First-principles data

scalar-relativistic r²SCAN gives a free pair of neutral beryllium and rhenium atoms (lowest state found, impact parameter b = 0, vs. Ecm) (remark: not checked against measurements; lacks spin-orbit coupling, which matters here) an apsis of the collision at 1 eV of 1.613 angstrom, an apsis of the collision at 3 eV of 1.489 angstrom, an apsis of the collision at 10 eV of 1.272 angstrom, an apsis of the collision at 30 eV of 1.040 angstrom and an apsis of the collision at 100 eV of 0.791 angstrom.
scalar-relativistic MP2 predicts that a free pair of neutral neon and sulfur atoms (lowest state found, impact parameter b = 0, vs. Ecm) (remark: not checked against measurements) has an apsis of the collision at 1 eV of 2.079 angstrom, an apsis of the collision at 3 eV of 1.692 angstrom, an apsis of the collision at 10 eV of 1.275 angstrom, an apsis of the collision at 30 eV of 1.016 angstrom, an apsis of the collision at 100 eV of 0.774 angstrom and an apsis of the collision at 300 eV of 0.577 angstrom.
scalar-relativistic PBE0 gives a free pair of neutral germanium and technetium atoms (lowest state found, impact parameter b = 0, vs. Ecm) (remark: not checked against measurements) an apsis of the collision at 1000 eV of 0.618 angstrom and an apsis of the collision at 3000 eV of 0.4448 angstrom.
scalar-relativistic ωB97M-V gives a free pair of neutral helium and indium atoms (lowest state found, impact parameter b = 0, vs. Ecm) (remark: not checked against measurements) an apsis of the collision at 1 eV of 1.859 angstrom, an apsis of the collision at 3 eV of 1.527 angstrom, an apsis of the collision at 10 eV of 1.202 angstrom, an apsis of the collision at 30 eV of 0.937 angstrom, an apsis of the collision at 100 eV of 0.661 angstrom and an apsis of the collision at 300 eV of 0.4521 angstrom.
scalar-relativistic PBE0 gives a free pair of neutral aluminum and lanthanum atoms (lowest state found, impact parameter b = 0, vs. Ecm) (remark: not checked against measurements) an apsis of the collision at 1 eV of 2.050 angstrom, an apsis of the collision at 3 eV of 1.910 angstrom, an apsis of the collision at 10 eV of 1.675 angstrom, an apsis of the collision at 30 eV of 1.415 angstrom, an apsis of the collision at 100 eV of 1.088 angstrom and an apsis of the collision at 300 eV of 0.794 angstrom.
scalar-relativistic r²SCAN predicts that a free pair of neutral beryllium and sulfur atoms (lowest state found, impact parameter b = 0, vs. Ecm) (remark: not checked against measurements) has an apsis of the collision at 1000 eV of 0.2571 angstrom and an apsis of the collision at 3000 eV of 0.1374 angstrom.
scalar-relativistic CCSD(T) predicts that an isolated pair of neutral V and Os atoms (lowest electronic state found, head-on collision, by centre-of-mass energy) (remark: not checked against measurements; lacks spin-orbit coupling, which matters here) has an apsis of the collision at 1 eV of 1.538 angstrom, an apsis of the collision at 3 eV of 1.492 angstrom, an apsis of the collision at 10 eV of 1.390 angstrom, an apsis of the collision at 30 eV of 1.246 angstrom and an apsis of the collision at 100 eV of 1.042 angstrom.
scalar-relativistic r²SCAN predicts that a free pair of neutral oxygen and titanium atoms (lowest state found, impact parameter b = 0, vs. Ecm) (remark: not checked against measurements) has an apsis of the collision at 300 eV of 0.556 angstrom, an apsis of the collision at 1000 eV of 0.362 angstrom and an apsis of the collision at 3000 eV of 0.2231 angstrom.
scalar-relativistic r²SCAN gives a free pair of neutral magnesium and silicon atoms (lowest state found, impact parameter b = 0, vs. Ecm) (remark: not checked against measurements) an apsis of the collision at 1 eV of 1.899 angstrom, an apsis of the collision at 3 eV of 1.751 angstrom, an apsis of the collision at 10 eV of 1.472 angstrom, an apsis of the collision at 30 eV of 1.120 angstrom, an apsis of the collision at 100 eV of 0.808 angstrom and an apsis of the collision at 300 eV of 0.593 angstrom.
scalar-relativistic r²SCAN predicts that a free pair of neutral rhenium and mercury atoms (lowest state found, impact parameter b = 0, vs. Ecm) (remark: not checked against measurements) has an apsis of the collision at 300 eV of 1.023 angstrom, an apsis of the collision at 1000 eV of 0.781 angstrom and an apsis of the collision at 3000 eV of 0.590 angstrom.
scalar-relativistic PBE0 gives a free pair of neutral chlorine and niobium atoms (lowest state found, impact parameter b = 0, vs. Ecm) (remark: not checked against measurements) an apsis of the collision at 1000 eV of 0.544 angstrom and an apsis of the collision at 3000 eV of 0.3716 angstrom.
scalar-relativistic MP2 gives an isolated pair of neutral Zn and Ru atoms (lowest electronic state found, head-on collision, by centre-of-mass energy) (remark: not checked against measurements) an apsis of the collision at 1000 eV of 0.611 angstrom and an apsis of the collision at 3000 eV of 0.4387 angstrom.